Calculated properties

We ran HSE06 on a (110) slab of cubic GaZnScCa (F-43m, cubic) (thickness t = 9.7 Å) and found that its workfunction is 3.24 eV.